First-principles data

formula & symmetry & case & theory & remark & lowest principal value of the force dipole tensor at defect charge q = 0 (positive when it dilates the crystal) [eV] & median of the three elastic dipole tensor eigenvalues for the defect with charge 0 (positive when the crystal tends to expand) [eV] & highest principal component of the elastic dipole tensor, P$_{max}$ (charge state 0, positive for expansion of the host) [eV] \\
\hline
4H-SiC & P63mc & Ti on Si's site next to a vacancy of C, in its lowest form at each charge & HSE06 hybrid DFT & the spin is unsure; not checked against measurements & -8.8 & -2.3 & 12.2 \\